wurtzite GaN with In on 33.3% of the cation sites, (0001) film at -1% biaxial strain, one quasi-random Ga32In16N48 cell by HSE06 on r2SCAN+rVV10 geometries (remark: this method missed its lab check) → calculated band gap (counting any defect levels) 2.1 eV
Hf-substituted brookite TiO2 (4 Hf replacing Ti per 8 formula units), one quasi-random cell, stress-free, space group P1 by HSE06 on r2SCAN+rVV10 geometries (remark: not checked against measurements; the brookite cell's phonons weren't tested) → calculated band gap 4.3 eV
wurtzite GaN co-doped with Zn (25% of cation sites) and Ti (25% of cation sites), stress-free, one quasi-random Ga24Zn12Ti12N48 cell by r2SCAN+rVV10 (remark: the same calculation in HSE06 missed its lab check) → calculated band gap (counting any defect levels) 1.4 eV
Ga-doped layered hexagonal Al0.67Sc0.33N (16.7% of cation sites, layers held flat), clamped to the wurtzite phase's (0001) plane at -3% biaxial strain, one quasi-random Al24Sc16Ga8N48 cell by DFT-PBEsol (remark: the same calculation in HSE06 missed its lab check) → calculated band gap (counting any defect levels) 1.8 eV
GaN (wurtzite), Er content 41.7% of cation sites, stress-free, one quasi-random Ga28Er20N48 cell by hybrid DFT (HSE06) (remark: this method missed its lab check; 4f levels left out) → calculated band gap (counting any defect levels) 2.9 eV
monoclinic (P21/c) HfO2 with La on 12.5% of the cation sites, Ti on 6.25% of the cation sites and compensating vacancies on 3.12% of the O sites, stress-free, one quasi-random Hf26La4Ti2O62 cell by HSE06 on r2SCAN+rVV10 geometries (remark: not checked against measurements) → calculated band gap (counting any defect levels) 4.5 eV
TiO2:B,F (rutile, 1 B_Ti + 1 F_O in 8 f.u.), lowest arrangement found, stress-free, space group P1 by r2SCAN+rVV10 (remark: not checked against measurements) → calculated band gap 2.6 eV
Al0.75Sc0.25N (wurtzite), B content 8.33% of cation sites, (0001) film at +3% biaxial strain, one quasi-random Al32Sc12B4N48 cell by HSE06 on r2SCAN+rVV10 geometries (remark: this method missed its lab check) → calculated band gap (counting any defect levels) 3.1 eV
a 3-layer stack of WS2 in AbA BcB AbA stacking, sites lettered from the bottom, anions in capitals by HSE06 on r2SCAN+rVV10 geometries (remark: not checked against measurements) → calculated band gap 1.8 eV
BaTiO3 (perovskite), (001) film at -1% biaxial strain, space group Cm by HSE06 on r2SCAN+rVV10 geometries (remark: not checked against measurements; functionals give different space groups) → calculated band gap 3.6 eV
perovskite SrTiO3:La,Al (1 La_Sr + 1 Al_Ti per 4 f.u.), lowest arrangement found, (001) film clamped to the lattice of SrMoO3, space group P1 by DD-PBE0 on r2SCAN+rVV10 geometries (remark: not checked against measurements; for one orientation of the dopants) → calculated band gap 3.7 eV
NaCl-type GaN with 4.17% Zn and 4.17% Zr substitution on the cation sublattice, stress-free, one quasi-random Ga44Zn2Zr2N48 cell by r2SCAN+rVV10 (remark: the same calculation in HSE06 missed its lab check) → calculated band gap (counting any defect levels) 1.0 eV
180° ferroelectric domain wall lying in the (10-10) plane of wurtzite BN, the zigzag inversion boundary IDB*, at -4% biaxial strain across the polar axis by r2SCAN+rVV10 (remark: not checked against measurements; small changes of the gap are unreliable) → calculated band gap (of a single domain, on the supercell's k-mesh) 5.5 eV, calculated band gap (with the walls, on the supercell's k-mesh) 5.4 eV, VBM shift relative to a single domain -0.01 eV, Ec − Ec(single domain) -0.04 eV
polar orthorhombic ZrO2 whose cation sites are 3.12% Al and 3.12% Gd, with 1.56% of the O sites vacant to compensate, stress-free, one quasi-random Zr30AlGdO63 cell by HSE06 on r2SCAN+rVV10 geometries (remark: not checked against measurements; 4f levels left out) → calculated band gap (counting any defect levels) 5.2 eV
polar orthorhombic (Pca21) Hf0.5Zr0.5O2, stress-free, one quasi-random Hf16Zr16O64 cell, uniform polarization reversal through the tetragonal structure by HSE06 on r2SCAN+rVV10 geometries → calculated band gap (at the transition state) 6.0 eV
polar orthorhombic Hf0.25Zr0.75O2 (space group 29) with cation-site Y at 12.5% and compensating O vacancies on 3.12% of the O sublattice, stress-free, one quasi-random Zr21Hf7Y4O62 cell by r2SCAN+rVV10 (remark: not checked against measurements; a more distorted form of the stress-free polar phase is lower) → calculated band gap (counting any defect levels) 4.1 eV
Zn+Hf co-substituted GaN in the zinc blende structure (cation site fractions: Zn 25%, Hf 25%), stress-free, one quasi-random Ga24Zn12Hf12N48 cell by HSE06 on r2SCAN+rVV10 geometries (remark: this method missed its lab check) → calculated band gap (counting any defect levels) 2.4 eV
polar orthorhombic (Pca21) Hf0.5Zr0.5O2 with W on 12.5% of the cation sites and compensating vacancies on 6.25% of the cation sites, stress-free, one quasi-random Zr14Hf12W4O64 cell by HSE06 on r2SCAN+rVV10 geometries (remark: not checked against measurements; the polar phase is strongly distorted) → calculated band gap (counting any defect levels) 3.9 eV
Gd-doped, O-deficient tetragonal HfO2 (P42/nmc) with Gd on 6.25% of cation sites and compensating vacancies on 1.56% of O sites, clamped to the polar phase's (111) plane at 0% biaxial strain, in its own lowest orientation, one quasi-random Hf30Gd2O63 cell by HSE06 on r2SCAN+rVV10 geometries (remark: not checked against measurements; the tetragonal cell is distorted, and is tetragonal only on average; 4f levels left out) → calculated band gap (counting any defect levels) 6.1 eV
t-phase ZrO2 (space group P42/nmc) with 18.8 cation% Ti, stress-free, one quasi-random Zr26Ti6O64 cell by HSE06 on r2SCAN+rVV10 geometries (remark: not checked against measurements; the tetragonal cell is distorted, and is tetragonal only on average) → calculated band gap (counting any defect levels) 4.7 eV
Ba-doped, O-deficient tetragonal Hf0.5Zr0.5O2 (P42/nmc) with Ba on 3.12% of cation sites and compensating vacancies on 1.56% of O sites, clamped to the polar phase's (001) plane at -1% biaxial strain, in its own lowest orientation, one quasi-random Zr16Hf15BaO63 cell by DFT (LDA) (remark: not checked against measurements; the tetragonal cell is distorted, and is tetragonal only on average) → calculated band gap (counting any defect levels) 3.9 eV
polar orthorhombic (Pca21) Hf0.5Zr0.5O2 with Mg on 3.12% of the cation sites and compensating vacancies on 1.56% of the O sites, (001) film at -3% biaxial strain, one quasi-random Zr16Hf15MgO63 cell, uniform polarization reversal with the polar and spacer layers swapping roles by HSE06 on r2SCAN+rVV10 geometries → calculated band gap (at the transition state) 5.4 eV
AlN (wurtzite), Sc content 50% of cation sites, (0001) film at -2% biaxial strain, one quasi-random Al24Sc24N48 cell by HSE06 on r2SCAN+rVV10 geometries (remark: this method missed its lab check) → calculated band gap (counting any defect levels) 4.4 eV
wurtzite GaN co-doped with Mg (8.33% of cation sites) and Zr (8.33% of cation sites), (0001) film at +2% biaxial strain, one quasi-random Ga40Mg4Zr4N48 cell by DFT (r2SCAN) (remark: the same calculation in HSE06 missed its lab check) → calculated band gap (counting any defect levels) 2.1 eV
Si-doped, O-deficient polar orthorhombic Pca2_1 HfO2 with Si on 3.12% of cation sites and uncompensated vacancies on 3.12% of O sites, stress-free, one quasi-random Hf31SiO62 cell, lowest unconstrained path found for polarization reversal in 32 formula units by HSE06 on r2SCAN+rVV10 geometries (remark: the saddle is unconfirmed) → calculated band gap (at the transition state) 2.1 eV
antipolar orthorhombic (Pbca) HfO2 with Y on 6.25% of the cation sites, Ti on 3.12% of the cation sites and compensating vacancies on 1.56% of the O sites, stress-free, one quasi-random Hf29Y2TiO63 cell by HSE06 on r2SCAN+rVV10 geometries (remark: not checked against measurements) → calculated band gap (counting any defect levels) 4.9 eV
polar orthorhombic HfO2 (space group 29) with cation-site Ba at 6.25% and compensating O vacancies on 3.12% of the O sublattice, stress-free, one quasi-random Hf30Ba2O62 cell, lowest unconstrained path found for polarization reversal in 32 formula units by HSE06 on r2SCAN+rVV10 geometries → calculated band gap (at the transition state) 5.6 eV
rock-salt Al0.67Sc0.33N doped with 8.33 at.% Gd (cation basis), stress-free, one quasi-random Al28Sc16Gd4N48 cell by r2SCAN+rVV10 (remark: the same calculation in HSE06 missed its lab check; 4f levels left out) → calculated band gap (counting any defect levels) 1.3 eV
Al/W co-substituted ZrO2 (monoclinic, P21/c) with cation fractions of 6.25% and 3.12%, respectively, stress-free, one quasi-random Zr29Al2WO64 cell by hybrid DFT (HSE06) (remark: not checked against measurements) → calculated band gap (counting any defect levels) 4.1 eV
Si-substituted Pca2₁ HfO2, 6.25% of cation sites, (111) film at +2% biaxial strain, one quasi-random Hf30Si2O64 cell by HSE06 on r2SCAN+rVV10 geometries (remark: not checked against measurements; the polar phase is strongly distorted) → calculated band gap (counting any defect levels) 6.0 eV
polar orthorhombic (Pca21) Hf0.5Zr0.5O2 with Ca on 3.12% of the cation sites and compensating vacancies on 1.56% of the O sites, (001) film at -2% biaxial strain, one quasi-random Zr16Hf15CaO63 cell by HSE06 on r2SCAN+rVV10 geometries (remark: not checked against measurements) → calculated band gap (counting any defect levels) 5.2 eV
AlN (wurtzite), Sc content 8.33% of cation sites, stress-free, one quasi-random Al44Sc4N48 cell by hybrid DFT (HSE06) (remark: this method missed its lab check) → calculated band gap (counting any defect levels) 5.5 eV